Calculated properties

Q: What does rev-vdW-DF2 give for the band of the Si-O stretch of O bonded to Hf and Si (mixed with the Hf-O stretch of O bonded to Hf and Si; one mode per cell) at the reacting site after the step O-H* + HfCl4 → O-HfCl3* + HCl on α-quartz SiO2(0001) with 9.7 geminal silanols per nm² (1.4 nm² cell) (remark: such values missed their lab check in r2SCAN+rVV10; the product may have lower forms)?
A: The ν̃_harm is 1003 cm-1.